When LaBiAl2O6 (P-3m1) is calculated with LDA, the computed smallest direct gap is 2.436 eV.
When Ba2GeTe3 (P-3m1) is calculated with r²SCAN, the volume is 38 Å³/atom.
When CsNa2PO4 (I-42m) (in the CsNa2VO4 lattice) is calculated with PET-MAD-S 1.6 (machine-learned potential), the shear modulus (Hill average) is 16.26 GPa, the Young's modulus (Hill average) is 42.27 GPa, the elastic constant C11 is 64.21 GPa, the elastic constant C12 is 27.96 GPa, the elastic constant C13 is 19.73 GPa and the elastic constant C33 is 55.70 GPa.
When Hf4BC3 (Pm-3m) (+2.4% strain applied along the [111] axis) is calculated with MS2, the density of states within about 0.2 eV of the Fermi level is 0.261 states/eV per atom, the energy relative to the unstrained cell is 8.004 meV/atom and the uniaxial stress, positive in tension is 8.683 GPa.
We ran r²SCAN+rVV10 on SrTl2As2 (R-3m) and found that its density of states within about 0.2 eV of the Fermi level is 0.051 states/eV per atom.
We ran MACE-MPA-0 (machine-learned potential) on TlYbO2 (R-3m) (remark: doubtful: it relaxed to a cell whose proportions differ from the given one's by over 8%) and found that its lowest optical phonon at the zone centre (negative if imaginary) is 57.74 cm⁻¹.
When Li2HgSiSe4 (I-42m) is calculated with WC, the bulk modulus is 38 GPa.
When CrCoPt2 (P4/mmm) (biaxially strained by +1.5% in the (001) plane) is calculated with MGGAC (remark: doubtful), the mean Fermi velocity is 2.971 10⁵ m/s.